When a single Ni adatom on Cu(100) under 3% of biaxial tension is calculated with r2SCAN+rVV10, the shortest distance to an Cu atom at the transition state of the lowest-barrier hop is 2.27 Å, the vertical distance above the clean surface's outermost atom at the saddle of the minimum-barrier hop is 1.71 Å, the Bader charge at the transition state of the lowest-barrier hop is 0.06 e and the absolute value of the Hirshfeld-projected spin moment on the adatom, easiest-hop TS is 1.09 μB.